Calculations on a surface Hf atom (bonded to 6 O, and to Se of the adsorbate; 3.3 Å below the adsorbate-free surface's top heavy atom) beside intact adsorbed H2Se on amorphous HfO2 with 6.7 OH per nm² (coverage 0.84 per nm²) with PBEsol ΔSCF on r²SCAN+rVV10 geometries (remark: its lab check passed, but had no case like this; one small patch, and a learned potential made the glass; its calibration, in a metal, may not carry over; less sure for a transition metal in a compound) yield a core-level Hf 4f7/2 binding energy (from the vacuum level of the adsorbate-free surface, calibrated to one measured line) of 20.39 eV.